{"compound": "beta-gallium(III) oxide", "space_group": "C2/m", "system": "W_Ga, charge 0, spin 3/2, on the Ga site with 6 O at a mean 2.00 Å, about Cs symmetry, nucleus: Ga with 4 O at 1.83 to 1.86 Å, 3.36 Å from the atom with the most spin, mean of 2 alike", "method": "HSE06", "remark": "the isotropic part lacks core polarization", "isotropic ⁶⁹Ga hyperfine coupling a [MHz]": 24.6, "axial ⁶⁹Ga hyperfine coupling b (A∥ = a + 2b) [MHz]": 0.88}
{"compound": "wurtzite GaN", "space_group": "P63mc", "system": "Li on Ga's site next to interstitial Be, charge +1, spin 1/2, about Cs symmetry, nucleus: Ga with 4 N at 1.94 to 1.95 Å, 4.73 Å from the atom with the most spin, mean of 2 alike", "method": "PBEsol on HSE06 geometries", "remark": "the isotropic part lacks core polarization", "isotropic ⁶⁹Ga hyperfine coupling a [MHz]": -9.78, "axial ⁶⁹Ga hyperfine coupling b (A∥ = a + 2b) [MHz]": 1.94}
{"compound": "zinc-blende GaAs", "space_group": "F-43m", "system": "Ag on Ga's site, charge -1, spin 1/2, about C1 symmetry, nucleus: Ga with 4 As at 2.43 to 2.47 Å, 2.43 Å from the atom with the most spin", "method": "r2SCAN on HSE06 geometries", "remark": "sensitive to the k-mesh; the isotropic part lacks core polarization; in a test radical the isotropic part was over 25% off the all-electron value", "isotropic ⁶⁹Ga hyperfine coupling a [MHz]": -21.9, "axial ⁶⁹Ga hyperfine coupling b (A∥ = a + 2b) [MHz]": 2.04}
{"compound": "zinc-blende GaP", "space_group": "F-43m", "system": "Os on Ga's site, charge 0, spin 1/2, about C3v symmetry, nucleus: Ga with 4 P at 2.36 to 2.40 Å, 3.82 Å from the atom with the most spin, mean of 6 alike", "method": "HSE06", "remark": "the isotropic part lacks core polarization", "isotropic ⁶⁹Ga hyperfine coupling a [MHz]": 22.1, "axial ⁶⁹Ga hyperfine coupling b (A∥ = a + 2b) [MHz]": 1.14}